PBE run on ordered SnS1.25Se0.75 (space group Pm) finished: directional harmonic mean hole mass ⟨1/mh*⟩⁻¹ = 0.598 m_e
optB88-vdW run on Sc4In3N7 (space group C2/m), -1% uniaxial strain along [010] finished: directional harmonic mean hole mass ⟨1/mh*⟩⁻¹ = 0.471 m_e
r2SCAN run on α-quartz SiO2 (space group P3221), +1% biaxial strain in the (0001) plane, other dimensions held (remark: doubtful) finished: directional harmonic mean hole mass ⟨1/mh*⟩⁻¹ = 3.297 m_e
LDA run on CsKPb2I6 (space group P4/mmm) finished: directional harmonic mean hole mass ⟨1/mh*⟩⁻¹ = 0.112 m_e